First-principles data

r2SCAN-L gives tetragonal Mn3Al (space group No. 123) a theoretical energy band gap of 0.00 eV.
DFT (PBEsol) predicts that rhombohedral Ga2Al2B3P7 (space group No. 160) has an E_f of -0.22 eV per atom.
DFT (PBEsol) gives orthorhombic ordered Mg0.2Cd0.8S0.8Se0.2 (space group No. 44) (remark: without LO-TO splitting) an ω_max(Γ) of 348 1/cm.
HSE06 hybrid DFT predicts that monoclinic LiScTaCoCu2Al3 (space group No. 6) (ε_biax = +1.6% in the (001) plane) has a theoretical energy band gap of 0.00 eV.
r2SCAN+rVV10 predicts that tetragonal CaNi2Sb2O4Se2 (space group No. 139) (under uniaxial strain of -1.2% in the [110] direction) has a mean strain normal to the load axis of 0.298 %.
EAM (force field) predicts that tetragonal Fe2AgMg3 (space group No. 123) has an arithmetic mean of the Voigt and Reuss shear moduli of 35.30 GPa, a VRH-averaged elastic modulus E of 94.56 GPa, an elastic stiffness coefficient c11 of 168.8 GPa, an elastic stiffness coefficient c12 of 51.05 GPa, an elastic stiffness coefficient c13 of 80.95 GPa and an elastic stiffness coefficient c33 of 122.2 GPa.
DFT (PBEsol) gives cubic Au4GeSb3 (space group No. 221) an E_f of -0.01 eV per atom.
r2SCAN meta-GGA predicts that tetragonal MoRh6Ga (space group No. 123) (under uniaxial strain of +1.2% in the [100] direction) has a unit cell dimension c of 3.785 Å, a D_calc of 11.64 g/cm^3, an average nearest-neighbour interatomic distance of 2.681 Å, a shortest Rh–neighbor distance in the first coordination shell of 2.669 Å, a maximum first-shell bond length around rhodium of 2.774 Å and a mean strain normal to the load axis of -0.300 %.